Calculated properties

1. intermetallic CuAgInSn (space group P3m1, no. 156): MACE-MPA-0 (machine-learned potential) volume 22.5 Å³/atom